Calculated properties

DFT-r2SCAN run on C substituting for Si at the coincidence interface of tetragonal MoSi2(110) with N-terminated wurtzite AlN(000-1), most stable site, one solute atom per 0.71 nm², matched at 4:9 surface cells, rotated by 0.1°, AlN strained by -2.8% and -3.1% (remark: an idealized interface, with no sites tried inside the AlN) finished: shortest C-Si distance from the solute = 1.93 Å, shortest C-Mo distance from the solute = 2.43 Å, Bader charge of the C solute = -2.36 e, Voronoi volume of the C solute = 13.5 Å³